Computed values

compound & system & functional & shortest W-W distance within the cluster [Å] & shortest distance to a surface O atom [Å] & net Bader charge on the cluster [e] & net Hirshfeld spin moment on the cluster [μB] & adhesion energy against the free cluster frozen in this shape (positive if bound) [eV] \\
\hline
adsorbed tungsten cluster of 6 atoms on clean monoclinic WO$_{3}$(001) & lowest heaped or upright form & r2SCAN+rVV10 & 2.33 & 1.98 & 2.79 & 0.9 & 12.09 \\